{"compound": "Ge–Si bond oxidation reaction between GeH(OH)2-SiH3 (cluster representation of SiGe) and the aqueous H2O2/NH3 system", "system": "3 further explicit waters, etchant at 1 mol/L, its parts already together, multistep oxidation", "method": "ωB97M-V/C-PCM//B3LYP-D4", "remark": "this method missed its lab check; the change with temperature is unreliable; ωB97M-V's barriers for Ge and SiGe are far above those from measured etch rates", "lg(k/s⁻¹) per bond from Eyring theory at 80 °C and c(preassociated etchant) = 1 mol/L": 3.8}
{"compound": "Si–N bond cleavage by aqueous H2F3⁻ in the silicon nitride cluster model Si(NHSiH3)2(NH2)-NHSiH3", "system": "3 further explicit waters, etchant at 1 mol/L, associative path", "method": "ωB97M-V/C-PCM//B3LYP-D4", "remark": "this method missed its lab check; the change with temperature is unreliable; probably overstates the barrier, as another protonated group would leave first; ωB97M-V's Si-N barriers are far below those from measured etch rates", "lg(k/s⁻¹) per bond from Eyring theory at 80 °C and c(etchant) = 1 mol/L": 5.8}
{"compound": "the aqueous cleavage of the Sn-O bond of Sn(OH)3-OSn(OH)3 (a cluster model of SnO2) by NH2OH (by its O)", "system": "3 further explicit waters, etchant at 1 mol/L, a path on which the metal first binds the new group", "method": "PBE0-D3(BJ)/SMD//B3LYP-D4", "remark": "this method missed its lab check; the change with temperature is unreliable; the metal has fewer neighbors than in many solids, so may react far more easily than its film; the metal may hold too few waters; ωB97M-V's barriers on metals are below measured ones; forms with a further bridge, which can be much lower, were left out", "lg(k/s⁻¹) per bond from Eyring theory at 80 °C and c(etchant) = 1 mol/L": 7.7}
{"compound": "aqueous cleavage of the Zn-O bond of Zn(OH)(H2O)2-OGa(OH)2(H2O) (a cluster model of an oxide of In, Ga, Zn or Sn, such as IGZO or ITO) by H2O2 (keeping its O-O bond)", "system": "3 further explicit waters, etchant at 1 mol/L, a path on which the metal first binds the new group", "method": "r²SCAN-D4/SMD//B3LYP-D4", "remark": "this method missed its lab check; the change with temperature is unreliable; the metal has fewer neighbors than in many solids, so may react far more easily than its film; the metal may hold too few waters; ωB97M-V's barriers on metals are below measured ones; forms with a further bridge, which can be much lower, were left out", "lg(k/s⁻¹) per bond from Eyring theory at 80 °C and c(etchant) = 1 mol/L": 9.7}
{"compound": "reaction of H3O⁺(aq) with the AlAs model cluster Al(OH)2(H2O)-AsH2 that hydrolyzes the Al–As bond", "system": "3 further explicit waters, etchant at 1 mol/L, hydrolysis", "method": "PBE0-D3(BJ)/SMD//B3LYP-D4", "remark": "this method missed its lab check; the change with temperature is unreliable; the metal has fewer neighbors than in many solids, so may react far more easily than its film; the metal may hold too few waters; ωB97M-V's barriers on metals are below measured ones", "lg(k/s⁻¹) per bond from Eyring theory at 80 °C and c(etchant) = 1 mol/L": 4.4, "lg(k/s⁻¹) per bond from Eyring theory at 160 °C and c(etchant) = 1 mol/L": 5.2}
{"compound": "the aqueous cleavage of the Sn-O bond of Sn(OH)-OSnOH (a cluster model of SnO) by OH⁻", "system": "3 further explicit waters, etchant at 1 mol/L, hydrolysis", "method": "PBE0-D3(BJ)/SMD//B3LYP-D4", "remark": "this method missed its lab check; the change with temperature is unreliable; rough, as its top isn't a saddle; the metal has fewer neighbors than in many solids, so may react far more easily than its film; the metal may hold too few waters; ωB97M-V's barriers on metals are below measured ones; forms with a further bridge, which can be much lower, were left out", "lg(k/s⁻¹) per bond from Eyring theory at 80 °C and c(etchant) = 1 mol/L": 8.5}
{"compound": "Si–O bond-breaking reaction between H2O and the organosilicate low-k model compound Si(CH3)(OH)2-OSiH3 in the aqueous phase", "system": "6 further explicit waters, in pure water, associative path", "method": "LC-ωPBE-D3(BJ)/SMD//B3LYP-D4", "remark": "this method missed its lab check; the change with temperature is unreliable", "base-10 logarithm of the per-bond Eyring rate (s⁻¹) in neat water at 80 °C": -4.0, "base-10 logarithm of the per-bond Eyring rate (s⁻¹) in neat water at 160 °C": -2.9}
{"compound": "the aqueous cleavage of the Mo-N bond of MoO2(OH)-NHMoO2OH (a cluster model of the oxidised surface of a nitride of Mo) by OH⁻", "system": "3 further explicit waters, etchant at 1 mol/L, hydrolysis", "method": "r²SCAN-D4/SMD//B3LYP-D4", "remark": "this method missed its lab check; the change with temperature is unreliable; the metal has fewer neighbors than in many solids, so may react far more easily than its film; the metal may hold too few waters; ωB97M-V's barriers on metals are below measured ones; forms with a further bridge, which can be much lower, were left out", "lg(k/s⁻¹) per bond from Eyring theory at 80 °C and c(etchant) = 1 mol/L": 12.7}
{"compound": "aqueous cleavage of the Si-O bond of SiH(CH3)2-OSiH3 (a cluster model of a silylated oxide or low-k film) by HF with H3O⁺", "system": "3 further explicit waters, etchant at 1 mol/L, its parts already together, direct path with no adduct", "method": "ωB97M-V/C-PCM//B3LYP-D4", "remark": "this method missed its lab check; the change with temperature is unreliable", "lg(k/s⁻¹) per bond from Eyring theory at 80 °C and c(preassociated etchant) = 1 mol/L": -1.9}
{"compound": "aqueous cleavage of the Si-B bond of SiF3-BH3⁻ (a cluster model of boron-doped silicon) by F⁻", "system": "3 further explicit waters, etchant at 1 mol/L, associative path", "method": "DLPNO-CCSD(T)/CBS//B3LYP-D4 plus ωB97M-V/SMD solvation", "remark": "this method missed its lab check; the change with temperature is unreliable; continuum solvation is poor at so high a charge", "lg(k/s⁻¹) per bond from Eyring theory at 80 °C and c(etchant) = 1 mol/L": -10.7}
{"compound": "the aqueous cleavage of the Hf-O bond of Hf(OH)3-OY(OH)2(H2O) (a cluster model of doped or mixed HfO2) by H3PO4", "system": "3 further explicit waters, etchant at 1 mol/L, a path on which the metal first binds the new group", "method": "r²SCAN-D4/SMD//B3LYP-D4", "remark": "this method missed its lab check; the change with temperature is unreliable; the metal has fewer neighbors than in many solids, so may react far more easily than its film; the metal may hold too few waters; ωB97M-V's barriers on metals are below measured ones; forms with a further bridge, which can be much lower, were left out", "lg(k/s⁻¹) per bond from Eyring theory at 80 °C and c(etchant) = 1 mol/L": 5.6, "lg(k/s⁻¹) per bond from Eyring theory at 160 °C and c(etchant) = 1 mol/L": 6.9}
{"compound": "H3PO4 attack on SiH3–NHSiH3 (molecular model of hydrogen-rich SiN_x or polysilazane) in water with cleavage of the Si–N bond", "system": "3 further explicit waters, etchant at 1 mol/L, associative path", "method": "LC-ωPBE-D3(BJ)/SMD//B3LYP-D4", "remark": "this method missed its lab check; the change with temperature is unreliable; rough, as its top isn't a saddle; ωB97M-V's Si-N barriers are far below those from measured etch rates", "lg(k/s⁻¹) per bond from Eyring theory at 80 °C and c(etchant) = 1 mol/L": 3.3, "lg(k/s⁻¹) per bond from Eyring theory at 160 °C and c(etchant) = 1 mol/L": 3.2}